Calculated properties

Within r2SCAN+D4, In4P2AsSb (space group R3m) is found to have an E_f of -0.29 eV atom⁻¹. Within PBEsol, Li2LaBiS4 (space group P2/m) is found to have an E_f of -1.33 eV atom⁻¹. GeSb3 (space group R-3m) was studied in MACE-MPA-0 (machine-learned potential), where its E_f equals 0.08 eV atom⁻¹. HfV2CN2 (space group I4mm) was studied in r2SCAN+D3(BJ)+SOC, where its E_f equals -1.22 eV atom⁻¹. Within r2SCAN+rVV10, Zr2NbCo6Sn3 (space group Immm) is found to have an E_f of -0.38 eV atom⁻¹. Cs2SrPb2Se4 (space group C2/m) was studied in vdW-DF-cx (remark: doubtful: it includes the strain energy of another functional's geometry), where its E_f equals -1.10 eV atom⁻¹. Within PBEsol, Na2BaSiTe4 (space group I-42m) is found to have an E_f of -0.83 eV atom⁻¹. Mg2ZnTe3 (space group P63/mcm) was studied in r2SCAN, where its E_f equals -0.81 eV atom⁻¹. Within BLYP, Mo6CoCu (space group Pm-3) (remark: doubtful: it includes the strain energy of another functional's geometry) is found to have an E_f of 0.17 eV atom⁻¹. Within SevenNet-0 (machine-learned potential), Zr4VWN6 (space group C2/m) (remark: not the ground state) is found to have an E_f of -1.25 eV atom⁻¹. Within LAK, BaSrN6Cl2 (space group Pm) is found to have an E_f of -1.13 eV atom⁻¹. Within PET-OMat-S (machine-learned potential), MgHg4S3Te2 (space group I-4m2) is found to have an E_f of -0.26 eV atom⁻¹.